Calculated properties

MgMn2Se4 (Fd-3m, no. 227), ferromagnetic
functional: DFT (r2SCAN)
remark: doubtful: it includes the strain energy of another functional's geometry
formation energy: -0.76 eV per atom

LiFe2AgO6 (R32, no. 155)
functional: DFT (PBEsol)
formation energy: -1.00 eV per atom

NbMoSi4 (Cmmm, no. 65)
functional: DFT (r2SCAN)
formation energy: -0.43 eV per atom

WTaSe2Te2 (P-6m2)
functional: rev-vdW-DF2
remark: doubtful: it includes the strain energy of another functional's geometry
formation energy: -0.31 eV per atom